Computed values

compound, space group, system, method, result
Nd2Ga7, Fm-3m, -, r2SCAN, formation energy per atom -0.48 eV/atom
LiBi4Nb3O14 (11-1) surface, C2/c, -, r2SCAN+rVV10, surface formation energy 0.99 J m⁻²
Sr6ScAl(BO3)6, R-3, (3-2-12) surface, r2SCAN, surface formation energy 1.07 J m⁻²
MgHg2Se3, Cc, -, HSE06, total magnetic moment per atom 0.00 μB per atom